| Crystal | Space group | Case | Functional | Remark | (0001) out-of-plane strain [%] |
|---|---|---|---|---|---|
| trigonal TiSiC2 | No. 156 | -1% equibiaxial strain in (0001) | LDA | - | 0.599 |
| trigonal TaNb2CN2 | No. 156 | +1% equibiaxial strain in (0001) | PBEsol | - | -0.317 |
| hexagonal BiTaSe4 | No. 187 | +1.5% equibiaxial strain in (0001) | PBE+D3(BJ) | - | -1.204 |
| rhombohedral Ta2MoCo9 | No. 160 | +0.8% equibiaxial strain in (0001) | PBEsol | - | -0.499 |
| rhombohedral Sc2In2GaN5 | No. 160 | +1% equibiaxial strain in (0001) | PBEsol | - | -0.506 |
| hexagonal Zr10Al3Sb3 | No. 189 | +2.4% equibiaxial strain in (0001) | PBE | - | -1.039 |
| Nb2CAs MAX phase | No. 194 | -1.2% equibiaxial strain in (0001) | r2SCAN | - | 1.060 |
| rhombohedral InGaPSb | No. 160 | -1% equibiaxial strain in (0001) | PBEsol | - | 0.603 |
| hexagonal MoSeTe | No. 187 | +1.2% equibiaxial strain in (0001) | rev-vdW-DF2 | - | -0.606 |
| MgZnO2 | R3m | -1.6% biaxial strain in the (0001) plane | PBE | - | 1.103 |
| hexagonal TaWS4 | No. 187 | +2% equibiaxial strain in (0001) | PBE+D3(BJ) | - | -0.422 |
| WMoTe4 | P-3m1 | +1% biaxial strain in the (0001) plane | rev-vdW-DF2 | - | -0.527 |
| trigonal Cd2Zn6S7Se | No. 156 | +1.6% equibiaxial strain in (0001) | PBEsol | doubtful | -0.993 |
| wurtzite InP | - | +2% equibiaxial strain in (0001) | PBEsol | - | -1.089 |
| MnBi2P2I2 | R-3m | -1% biaxial strain in the (0001) plane | rev-vdW-DF2 | - | 0.697 |
| trigonal SiGe | No. 164 | +4.5% equibiaxial strain in (0001) | PBE | - | -1.100 |
| rhombohedral Ag2SiTeO6 | No. 146 | +1.2% equibiaxial strain in (0001) | LDA | - | -1.230 |
| trigonal CdZn3S2Se2 | No. 156 | -1.2% equibiaxial strain in (0001) | PBE | - | 0.752 |
| RhCo3Pt | R3m | +0.8% biaxial strain in the (0001) plane | PBEsol | - | -0.482 |
| hexagonal CuIn2GeO6 | No. 187 | -2.4% equibiaxial strain in (0001) | r2SCAN | - | 2.902 |
| rhombohedral Au2In3Sb | No. 160 | +1% equibiaxial strain in (0001) | PBEsol | - | -1.182 |
| hexagonal WN | No. 194 | -3% equibiaxial strain in (0001) | PBEsol | - | 1.763 |
| trigonal HgCd7S6Te2 | No. 156 | +1% equibiaxial strain in (0001) | PBEsol | - | -0.871 |
| rhombohedral NiPtF6 | No. 148 | +1.5% equibiaxial strain in (0001) | LDA | - | -1.436 |
| rhombohedral In3AlAs4 | No. 160 | +1.5% equibiaxial strain in (0001) | PBE | - | -0.788 |
| TaNbVN3 | P-6 | -1.5% biaxial strain in the (0001) plane | PBE | - | 0.705 |
| hexagonal BN | - | -2% equibiaxial strain in (0001) | rev-vdW-DF2 | - | -0.330 |
| Sn2SSe3 | P3m1 | -1% biaxial strain in the (0001) plane | PBE+D3(BJ) | - | 1.013 |
| rhombohedral Bi2FeAlO6 | No. 148 | +1% equibiaxial strain in (0001) | PBE | - | -0.460 |
| InGa4AsSb4 | R3m | -2% biaxial strain in the (0001) plane | PBEsol | - | 1.157 |
| trigonal Sc3InGa2N6 | No. 156 | -3.6% equibiaxial strain in (0001) | r2SCAN | - | 1.659 |
| hexagonal W2Mo5N7 | No. 187 | -1.5% equibiaxial strain in (0001) | PBE | - | 1.021 |